Simulation summary

Calculations on the Nb5Si4 (110) surface (space group No. 92) with the study of adsorption in HSE06+D4 (starting from r2SCAN's structures) yield an energy of adsorption of oxygen from D4-corrected HSE06 of -1.97 eV.